C<sub>14</sub>H<sub>18</sub>N<sub>4</sub>O<sub>12</sub>Zn (P-1) by r2SCAN+rVV10 => electron mass (at 14° from [101]) 1.2 m_e, electron mass (at 14° from [11−1]) 4.4 m_e, electron mass (at 23° from [1−10]) 5.9 m_e
Cs<sub>2</sub>Ni<sub>3</sub>Se<sub>4</sub> (Fmmm) by r2SCAN+rVV10 => electron mass (along a) 0.73 m_e, electron mass (along b) 1.6 m_e, electron mass (along c) 2.2 m_e
CeIrH<sub>4</sub> (C2/c) by DFT-r2SCAN => electron mass (at 12° from [10−1]) 0.39 m_e, electron mass (along b) 0.43 m_e, electron mass (at 7° from [101]) 1.2 m_e
Tl<sub>2</sub>MnCl<sub>3</sub>F (Immm) by r2SCAN+U+rVV10 => electron mass (along a) 0.24 m_e, electron mass (along b) 0.37 m_e, electron mass (along c) 34 m_e
YBiO<sub>2</sub>Br<sub>2</sub> (P4mm) by r2SCAN+rVV10 => electron mass (in the ab plane) 0.26 m_e, electron mass (along c) 0.47 m_e
Cu2Ge3O8 (C2/m) by DFT-r2SCAN => electron mass (along b) 31 m_e, electron mass (at 28° from the normal to the bc plane) 33 m_e
ordered Na<sub>1.5</sub>Li<sub>0.5</sub>TiSe<sub>3</sub> (C2/m) by DFT-r2SCAN => electron mass (along a) 1.4 m_e, electron mass (along b) 2.2 m_e, electron mass (normal to the ab plane) 5.5 m_e
Na2V(SO4)F3 (P-1) by r2SCAN+U => electron mass (along [01−1]) 13 m_e
TaTe<sub>2</sub>Cl<sub>6</sub> (P-1) by r2SCAN+rVV10 => electron mass (at 5° from a) 0.56 m_e, electron mass (at 5° from b) 1.9 m_e
Li4MnCr3O8 (C2/m) by r2SCAN+U => electron mass (along b) 1.4 m_e, electron mass (at 23° from the normal to the ab plane) 33 m_e
K<sub>2</sub>Tm(CO<sub>3</sub>)(PO<sub>4</sub>) (P2<sub>1</sub>/m) by DFT-r2SCAN => electron mass (at 3° from a) 0.56 m_e, electron mass (across that direction) 0.62 m_e
InSbSe (Cm) by r2SCAN+rVV10 => electron mass (along b) 0.13 m_e, electron mass (at 12° from [101]) 0.19 m_e, electron mass (at 20° from c) 0.50 m_e
LuVO<sub>4</sub> (Cmcm) by DFT-r2SCAN => electron mass (along a) 0.97 m_e, electron mass (along b) 1.6 m_e, electron mass (along c) 2.5 m_e
VO(H2PO2)2·H2O (C2/c) by r2SCAN+U+rVV10 => electron mass (normal to the bc plane) 6.5 m_e, electron mass (along c) 29 m_e, electron mass (along b) 39 m_e
C<sub>12</sub>H<sub>12</sub>CrO<sub>6</sub> (R3c) by r2SCAN+rVV10 => electron mass (in the ab plane) 31 m_e, electron mass (along c) 4.6 m_e
C<sub>8</sub>H<sub>12</sub>N<sub>6</sub>O<sub>7</sub> (P2<sub>1</sub>) by r2SCAN+rVV10 => electron mass (along b) 4.7 m_e
YVPt<sub>2</sub>Sn<sub>2</sub> (Pmn2<sub>1</sub>) by DFT-r2SCAN => electron mass (along a) 0.93 m_e, electron mass (along c) 0.99 m_e, electron mass (along b) 13 m_e
N<sub>2</sub>TeS<sub>2</sub> (C2/m) by r2SCAN+rVV10 => electron mass (along a) 0.17 m_e, electron mass (along b) 0.17 m_e
CoAsO<sub>2</sub>Cl (P2<sub>1</sub>/m) by r2SCAN+U => electron mass (at 4° from the normal to the ab plane) 18 m_e, electron mass (along b) 40 m_e
C<sub>28</sub>H<sub>24</sub>N<sub>2</sub>S<sub>2</sub> (P-1) by r2SCAN+rVV10 => electron mass (at 2° from a) 1.5 m_e, electron mass (at 10° from [111]) 30 m_e
EuSbF<sub>8</sub> (P2<sub>1</sub>/m) by DFT-r2SCAN => electron mass (along b) 22 m_e
Rb5RuO4F2 (Amm2) by DFT-r2SCAN => electron mass (along c) 7.0 m_e, electron mass (along a) 47 m_e
Mo<sub>2</sub>O<sub>3</sub>(PO<sub>4</sub>)<sub>2</sub> (P2<sub>1</sub>/m) by DFT-r2SCAN => electron mass (along b) 3.9 m_e, electron mass (at 17° from a) 9.4 m_e
thallium silver uranium chloride TlAg₂UCl₈ (P-1, no. 2) by r2SCAN+U => electron mass (at 18° from the normal to the ab plane) 10 m_e, electron mass (at 4° from the normal to the bc plane) 20 m_e